Simulation summary

* ordered In0.5Ga0.5N (P-4m2, tetragonal), -1% biaxial strain in the (001) plane: GFN1-xTB (tight binding) (remark: without LO-TO splitting) maximum zone-center phonon frequency (no LO-TO splitting) 444 cm-1
* Bi (elemental bismuth) (P4/nmm, tetragonal), at 3 GPa: DFT (PBE) (remark: without LO-TO splitting) maximum zone-center phonon frequency (no LO-TO splitting) 74 cm-1; vs lab value: Bi (phase not stated) at ambient pressure: highest zone-centre phonon 97 cm⁻¹ (single crystal, A1g mode, Raman spectroscopy)
* Pb3Zr2S7 (I4/mmm): SevenNet-0 (machine-learned potential) (remark: without LO-TO splitting) maximum zone-center phonon frequency (no LO-TO splitting) 361 cm-1
* B2 LaMg (Pm-3m): DFT (r2SCAN) (remark: without LO-TO splitting) maximum zone-center phonon frequency (no LO-TO splitting) 200 cm-1